Simulation summary

crystal	space group	case	functional	remark	highest zone-center phonon [cm-1]
LaIn2BiTe4	P2/m	+2.4% biaxial strain in the (001) plane	SevenNet-l3i5 (machine-learned potential)	without LO-TO splitting	106
Sc3Se2S2	C2/m	+2% biaxial strain in the (001) plane	HSE06	without LO-TO splitting	306
Li5NBr2	Immm	-	LDA	without LO-TO splitting	697
KAu2SbSe4	I-42m	on the lattice of KAg2SbSe4	r2SCAN	without LO-TO splitting	225